| Crystal | Case | Functional | dav(Cu–O_ligand) [Å] | Mean bond length ⟨Cu–Ow⟩ [Å] | Number of H-bonds donated by the solute to the outer waters | Number of HOH···solute hydrogen bonds from the outer waters |
|---|---|---|---|---|---|---|
| aqueous [Cu(CO3)(H2O)4] | octahedral, doublet, ligand bound by 2 O; ligand, in any protonation state: carbonate | B3LYP-D4/C-PCM with 12 explicit outer waters | 2.019 | 2.241 | 7 | 7 |